crystal & symmetry & functional & lowest optical phonon frequency at Γ (imaginary shown as negative) [cm^-1] \\
\hline
tetragonal Zr2ReRh & P4/mmm & MACE-MPA-0 (machine-learned potential) & 107.2 \\
MgTiFe4 & F-43m & EAM (force field) & 137.6 \\